Computed values

cubic Ag₂CrO₄ [No. 227], positive charge carriers (holes) | HSE06+SOC | S at carrier concentration 1e+18 cm⁻³ and T = 300 K: 579 μV K⁻¹ | S at carrier concentration 1e+19 cm⁻³ and T = 300 K: 384 μV K⁻¹ | S at carrier concentration 1e+20 cm⁻³ and T = 300 K: 212 μV K⁻¹ | S at carrier concentration 1e+21 cm⁻³ and T = 300 K: 103 μV K⁻¹